Simulation summary

- substitutional tungsten (W_Ga) with additional hydrogen near the a-HfO₂/a-InGa₃Zn₂O₈ heterointerface, distance from interface 1 into the amorphous InGa₃Zn₂O₈: 1.5 Å: HISS (remark: one site in one model; one charge is only metastable; the glass itself may hold the carrier; includes a wider rearrangement of the stack; the same calculation in HSE06 missed its lab check) E(+3/+2) − EV, with EV of amorphous InGa₃Zn₂O₈ 4.80 eV, E(+3/+1) − EV, with EV of amorphous InGa₃Zn₂O₈ 4.28 eV, E(+1/0) − EV, with EV of amorphous InGa₃Zn₂O₈ 4.77 eV
- O-deficient site (V_O) with added H close to the a-Al₂O₃/a-InGa₃Zn₂O₈ interface, distance from interface 1 into the amorphous Al₂O₃: 5.2 Å: TASK (remark: one site in one model; one charge is only metastable; the passivant doesn't stay bonded at the defect; the same calculation in HSE06 missed its lab check) E(+3/+2) − EV, with EV of amorphous InGa₃Zn₂O₈ 3.23 eV, E(+2/+1) − EV, with EV of amorphous InGa₃Zn₂O₈ -0.20 eV